Si vacancy in Mo5Si3 (space group I4/mcm) was studied in PBEsol + transition-state theory with r²SCAN vibrations (remark: the same calculation in r2SCAN missed its lab check on diffusion in compounds), where its lg D of the migrating defect in the [001] direction (c axis), D in cm² s⁻¹, 300 °C equals -10.4.